Simulation summary

| compound | space group | theory | result |
|---|---|---|---|
| zinc germanium dinitride (ZnGeN2) | I-42d, No. 122 | DD-r²SCANH with spin-orbit coupling | smallest vertical gap relative to the band gap E_g, both from DD-r2SCANH 0.00 eV |
| Na4P4O12·4H2O | P-1 | r²SCAN+rVV10 | incompressibility 32 GPa |